zinc-blende InP, Ga-on-P substitution, charge +3, spin 1/2, about Cs symmetry, nucleus: In with 4 P at 2.54 to 2.58 Å, 6.51 Å from the atom with the most spin, mean of 2 alike; PBEsol on HSE06 geometries (remark: this charge is never the stable one; the isotropic part lacks core polarization); isotropic part of the ¹¹⁵In hyperfine interaction 19.6 MHz; ¹¹⁵In anisotropic HF coupling A_aniso (A∥ = A_iso + 2A_aniso) 4.43 MHz
bixbyite In2O3 (Ia-3), Al on In's site next to Zn on In's site, charge 0, spin 1/2, on the In site with 6 O at a mean 2.18 Å and the In site with 6 O at a mean 2.19 Å, about C1 symmetry, nucleus: In with 6 O at 2.11 to 2.28 Å, 4.69 Å from the atom with the most spin; r2SCAN on HSE06 geometries (remark: a lower, rearranged state exists; the isotropic part lacks core polarization); isotropic part of the ¹¹⁵In hyperfine interaction -49.6 MHz; ¹¹⁵In anisotropic HF coupling A_aniso (A∥ = A_iso + 2A_aniso) 2.60 MHz
monoclinic HfO2 (P21/c, #14), In–In defect pair (In_Hf–In_Hf), charge -1, spin 1/2, about C1 symmetry, nucleus: In with 7 O at 2.11 to 2.31 Å, part of the defect, 2.19 Å from the atom with the most spin, mean of 2 alike; PBEsol on HSE06 geometries (remark: this charge is never the stable one; the isotropic part lacks core polarization); isotropic part of the ¹¹⁵In hyperfine interaction -77.6 MHz; ¹¹⁵In anisotropic HF coupling A_aniso (A∥ = A_iso + 2A_aniso) -0.83 MHz
monoclinic Ga2O3, vacancy–In defect pair (V_Ga–In_Ga), charge -1, spin 1, on the Ga site with 4 O at a mean 1.84 Å and the Ga site with 6 O at a mean 2.00 Å, about Cs symmetry, nucleus: In with 6 O at 2.08 to 2.23 Å, part of the defect, 3.51 Å from the atom with the most spin; r2SCAN on HSE06 geometries (remark: the isotropic part lacks core polarization); isotropic part of the ¹¹⁵In hyperfine interaction -0.57 MHz; ¹¹⁵In anisotropic HF coupling A_aniso (A∥ = A_iso + 2A_aniso) 0.16 MHz